* W(100) + 2.5 F/nm² (adsorbed on the bare surface), in-plane supercell area: 0.80 nm2: r2SCAN+rVV10 (remark: from a provisional projection; r2SCAN+rVV10's magnetism here may be an artefact) mean ICOHP of the intact back bonds to W before the modification (surface W bonded to 1 F of the added atoms) -2.53 eV, mean ICOHP of the intact back bonds to W after the modification (surface W bonded to 1 F of the added atoms) -2.32 eV